DFT results

ZnCu₂O₄ (I4₁/amd, No. 141)
functional: DFT-HSE06
computed band gap: 2.3 eV

AlZn₃La₂ (Cm, No. 8)
functional: SG4
DOS near EF (about ±0.2 eV): 0.620 states/eV per atom